{"formula": "scandium tantalum ruthenium silicide Sc2TaRu3Si3", "sg": "Amm2, no. 38", "xc": "PET-MAD-S 1.6 (machine-learned potential)", "G_Hill [GPa]": 105.6, "modulus of elasticity (Hill average) [GPa]": 263.0, "νH": 0.245, "longitudinal wave velocity of the polycrystalline aggregate [km s⁻¹]": 6.231, "polycrystalline shear wave velocity [km s⁻¹]": 3.619, "θD from elastic constants [K]": 484.0}
{"formula": "silver actinium lead selenide AgAcPb2Se4", "sg": "I4/mmm, no. 139", "xc": "SevenNet-l3i5 (machine-learned potential)", "G_Hill [GPa]": 18.35, "modulus of elasticity (Hill average) [GPa]": 47.99, "single-crystal elastic constant C11 [GPa]": 99.52, "single-crystal elastic constant C12 [GPa]": 17.96, "single-crystal elastic constant C13 [GPa]": 18.94, "single-crystal elastic constant C33 [GPa]": 68.43}
{"formula": "barium lanthanum copper germanide BaLaCu2Ge2", "sg": "P-3m1, no. 164", "xc": "PET-OMat-S (machine-learned potential)", "G_Hill [GPa]": 19.52, "modulus of elasticity (Hill average) [GPa]": 52.55, "single-crystal elastic constant C11 [GPa]": 90.59, "single-crystal elastic constant C12 [GPa]": 52.85, "single-crystal elastic constant C13 [GPa]": 43.69, "single-crystal elastic constant C33 [GPa]": 63.86}
{"formula": "BaLaCa2Pt", "sg": "P4/mmm", "xc": "PET-OMat-S (machine-learned potential)", "G_Hill [GPa]": 12.81, "modulus of elasticity (Hill average) [GPa]": 33.38, "single-crystal elastic constant C11 [GPa]": 44.95, "single-crystal elastic constant C12 [GPa]": 15.19, "single-crystal elastic constant C13 [GPa]": 17.30, "single-crystal elastic constant C33 [GPa]": 69.81}
{"formula": "SnPtS2Se2", "sg": "C2/m, no. 12", "xc": "PET-MAD-S 1.6+D3(BJ) (machine-learned potential)", "G_Hill [GPa]": 24.48, "modulus of elasticity (Hill average) [GPa]": 61.39, "νH": 0.254}
{"formula": "Cs4K2Rb2SeS3", "sg": "Fmm2", "xc": "PET-MAD-S 1.6+D3(BJ) (machine-learned potential)", "G_Hill [GPa]": 5.37, "modulus of elasticity (Hill average) [GPa]": 14.57, "ω_max(Γ) of the simulation cell [cm-1]": 175.4, "mixing enthalpy with respect to P-4m2 Cs2KRbS2 and P-4m2 Cs2KRbSe2 [meV/atom]": 2.087, "νH": 0.357, "longitudinal wave velocity of the polycrystalline aggregate [km s⁻¹]": 2.745}
{"formula": "K2TeSe3", "sg": "Cc, no. 9", "xc": "DFT-PBEsol", "G_Hill [GPa]": 7.11, "modulus of elasticity (Hill average) [GPa]": 18.21, "νH": 0.282, "longitudinal wave velocity of the polycrystalline aggregate [km s⁻¹]": 2.520, "polycrystalline shear wave velocity [km s⁻¹]": 1.389}
{"formula": "vanadium indium nitride V2In2N", "sg": "R-3m, no. 166", "xc": "MACE-MPA-0 (machine-learned potential)", "remark": "doubtful: the cell is unstable against strain in DFT", "G_Hill [GPa]": 39.38, "modulus of elasticity (Hill average) [GPa]": 103.7, "single-crystal elastic constant C11 [GPa]": 151.2, "single-crystal elastic constant C12 [GPa]": 69.91, "single-crystal elastic constant C13 [GPa]": 55.05, "single-crystal elastic constant C33 [GPa]": 188.1}